Computed values

formula	space group	theory	result	measured
La$_2$TiS$_5$	Pba2	r²SCAN	theoretical minimum direct band gap 0.41 eV	-
Ga$_3$MoO$_6$	R$\bar{3}$	r2SCAN+U	theoretical minimum direct band gap 2.74 eV	-
Pb$_2$GaSbO$_6$	R3	HSE06	theoretical minimum direct band gap 3.10 eV	-
thorium oxyfluoride	P6$_3$/mmc	PBE	theoretical minimum direct band gap 4.94 eV	-
monoclinic chromium(II) sulfide	-	HSE06	theoretical minimum direct band gap 2.11 eV; density ρ 4.01 g/cm3	density 4.09 g/cm³ (monoclinic, theoretical density)
thallium hexachloroplatinate	Fm$\bar{3}$m	HSE06	theoretical minimum direct band gap 2.59 eV	-
RbIrCl6	R-3	r2SCAN+rVV10	theoretical minimum direct band gap 0.18 eV	-
FeCrCl4	P21212	r2SCAN+U+rVV10	theoretical minimum direct band gap 1.48 eV	-
K$_3$Fe$_2$Cl$_7$F$_2$	Cm	r2SCAN+U+rVV10	theoretical minimum direct band gap 2.02 eV	-
Cs$_4$CuAuSb$_2$	C2/m	HSE06	theoretical minimum direct band gap 1.92 eV	-
K$_2$LaBiTe$_4$	P2/m	HSE06+D3	theoretical minimum direct band gap 2.32 eV; density ρ 5.47 g/cm3; energy relative to the most stable decomposition products 10 meV/atom	-
strontium hydroxide	Cmc2$_1$	r2SCAN+rVV10	theoretical minimum direct band gap 4.04 eV	-
Bi6Cr2O15	Ccc2	r2SCAN+rVV10	theoretical minimum direct band gap 2.48 eV	-
Rb3NbS4	I-43m	HSE06	theoretical minimum direct band gap 3.22 eV	-
Na$_2$PuF$_6$	P$\bar{3}$	r²SCAN	theoretical minimum direct band gap 1.96 eV	-
potassium cuprate(III)	Cmcm	PBE	theoretical minimum direct band gap 1.27 eV	-
AgHgSbTe3	Cc	HSE06	theoretical minimum direct band gap 1.09 eV	-
Rb$_2$LiInI$_6$	I4	HSE06	theoretical minimum direct band gap 2.20 eV	-
AcOI	P4/nmm	HSE06	theoretical minimum direct band gap 4.81 eV	-
Mg$_2$SBr$_2$	R$\bar{3}$m	HSE06	theoretical minimum direct band gap 5.26 eV	-
CsYZnTe$_3$	Cmcm	HSE06	theoretical minimum direct band gap 2.18 eV	-
Sr$_2$SCl$_2$	P6$_3$mc	HSE06	theoretical minimum direct band gap 5.26 eV	-
HgSnBr$_2$F$_4$	I$\bar{4}$m2	HSE06	theoretical minimum direct band gap 1.83 eV	-
BaGeTeO$_6$	P312	r2SCAN+rVV10	theoretical minimum direct band gap 4.10 eV	-
MgB$_2$C$_2$	Pmma	r²SCAN	theoretical minimum direct band gap 1.11 eV	-
rubidium lithium molybdate	Cc	r2SCANh	theoretical minimum direct band gap 6.01 eV; density ρ 3.27 g/cm3; energy relative to the most stable decomposition products -14 meV/atom	-
KTi₃Cl₆	P-31m	HSE06	theoretical minimum direct band gap 0.59 eV	-
K2Ti2O5	C2/m	HSE06	theoretical minimum direct band gap 5.20 eV; density ρ 2.99 g/cm3; energy relative to the most stable decomposition products -15 meV/atom	-
LiAlSiO$_4$	Pc	r²SCAN	theoretical minimum direct band gap 6.04 eV	-
NaCdVO$_4$	Cmcm	PBE	theoretical minimum direct band gap 3.02 eV	-
Gd2O2(CN2)	P-3m1	PBE	theoretical minimum direct band gap 2.90 eV	-
LiMnWCl6	C2	r2SCAN+U	theoretical minimum direct band gap 4.12 eV	-